Calculated properties

crystal	space group	system	theory	remark	formation energy per atom [eV atom⁻¹]	experimental value
Pb2SnHgS4	P2/m	-	DFT-r2SCAN	-	-0.43	-
tetragonal Ca2TaO4	I4/mmm	-	DFT-r2SCAN	-	-3.02	-
Mg2TiO4	P-3m1	-	SCAN	doubtful: it includes the strain energy of another functional's geometry	-3.14	Mg2TiO4 (Fd-3m): formation enthalpy -2164 kJ/mol (298 K)
trigonal Hf2TiSiC4	P3m1	P3m1 ordering, 10% unlike pairs	PET-OMat-S (machine-learned potential)	-	-0.20	-
LiCuSO4	I-4	-	vdW-DF	-	-1.30	-
RuNi4Al5	P4/mmm	-	SevenNet-l3i5 (machine-learned potential)	-	-0.69	-
hexagonal ScTiZr6	P-6m2	-	DFT (LDA)	doubtful: it includes the strain energy of another functional's geometry	0.04	-
triclinic SbAs7O12	P1	-	SevenNet-0+D3(BJ) (machine-learned potential)	-	-1.23	-
CrAg5	C2/m	-	optB88-vdW	-	0.18	-
rhombohedral Bi4S3	R-3m	-	SevenNet-l3i5 (machine-learned potential)	doubtful: it includes the strain energy of another functional's geometry	-0.22	-
hexagonal Na2TaVS4	P-6	-	DFT (LDA)	doubtful: it includes the strain energy of another functional's geometry	-1.31	-
cubic MgZr3C	Pm-3m	-	WC	-	-0.38	-